PET-OMat-S (machine-learned potential) gives LaS2 (C2/m) a lowest zone-centre optic mode frequency (negative when imaginary) of 67.23 1/cm.
DFT-r2SCAN gives BeZn4SeTe4 (Imm2) (-0.75% biaxial strain in the (001) plane) a lowest zone-centre optic mode frequency (negative when imaginary) of 46.90 1/cm, an orientationally averaged electronic relative permittivity ε_r,∞ of 7.435 and a zero-frequency electronic refractive index (directional average) of 2.727.
DFT-PBEsol gives Be6S5O (P31m) (-0.8% biaxial strain in the (0001) plane) a lowest zone-centre optic mode frequency (negative when imaginary) of 170.6 1/cm, an orientationally averaged electronic relative permittivity ε_r,∞ of 5.373, a zero-frequency electronic refractive index (directional average) of 2.318 and a birefringence (n_e − n_o) of 0.026.
DFT-r2SCAN predicts that CdZn4SeTe4 (R3m) (-2.4% biaxial strain in the (10-10) plane) has a lowest zone-centre optic mode frequency (negative when imaginary) of 23.62 1/cm.
DFT-PBEsol gives Ag5BiF8 (C2/m) (on the lattice of Ag5InF8) a lowest zone-centre optic mode frequency (negative when imaginary) of -43.77 1/cm.
SevenNet-0 (machine-learned potential) gives ScCu4Au (F-43m) (on the lattice of ScNi4Au) a lowest zone-centre optic mode frequency (negative when imaginary) of 75.99 1/cm.
DFT-PBEsol predicts that SrScZn4 (Pmmm) has a lowest zone-centre optic mode frequency (negative when imaginary) of 85.17 1/cm.
HSE12s predicts that Rb2PdF5 (P4/mmm) (at 2.5 GPa) has a lowest zone-centre optic mode frequency (negative when imaginary) of 64.89 1/cm.
PET-MAD-S 1.6 (machine-learned potential) gives ScTaAl4 (F-43m) a lowest zone-centre optic mode frequency (negative when imaginary) of 143.3 1/cm.
DFT-r2SCAN predicts that Y4Pd3PtBi4 (P-43m) has a lowest zone-centre optic mode frequency (negative when imaginary) of 76.08 1/cm.
DFT-r2SCAN predicts that TiMo2 (Cmcm) has a lowest zone-centre optic mode frequency (negative when imaginary) of 154.4 1/cm.
PET-OMAD-S (machine-learned potential) gives Hf4RhIn (P4/mmm) (-2.4% biaxial strain in the (001) plane) a lowest zone-centre optic mode frequency (negative when imaginary) of 53.22 1/cm.
PET-MAD-S 1.6 (machine-learned potential) predicts that LiHfRhSi (F-43m) has a lowest zone-centre optic mode frequency (negative when imaginary) of 181.3 1/cm.
PET-OMat-S (machine-learned potential) predicts that Ta2WTi (Fm-3m) has a lowest zone-centre optic mode frequency (negative when imaginary) of 114.5 1/cm.
DFT-PBEsol predicts that In2BNAs2 (Cm) has a lowest zone-centre optic mode frequency (negative when imaginary) of 52.11 1/cm.
HSE06+D3 gives C2H6Zn (P2_1/c) (at 2 GPa) a lowest zone-centre optic mode frequency (negative when imaginary) of 63.81 1/cm.